{"compound": "bare ruthenium(0001)", "system": "reaction Ru(tmm)(CO)3 → Ru(tmm)(CO)2* + CO* (Ru(tmm)(CO)3 = tricarbonyl(trimethylenemethane)ruthenium) at a full inhibitor layer of ethanethiol (bound by EtSH → C2H5S* + ½ H2; 6.3 per nm²), 1.57 nm² periodic slab model", "method": "r2SCAN+rVV10", "remark": "a spectator ligand has slipped on or left its metal; an unconfirmed saddle; the inhibitors move aside, over an unknown barrier", "transition-state Ru-C distance of the reacting pairs, shorter of the two [Å]": 1.87, "TS Ru···C distance, longer reacting contact [Å]": 2.73, "reacting Ru–Ru distance in the transition state [Å]": 2.95}
{"compound": "Cu at the Σ7 (321)[-111] symmetric tilt grain boundary in fcc Ir", "system": "substituting for Ir 2.5 Å from the boundary plane, one solute atom per 0.83 nm²", "method": "r²SCAN", "remark": "this method missed its lab check", "segregation energy relative to a substitutional site in bulk Ir (negative = favorable segregation) [eV]": -0.11}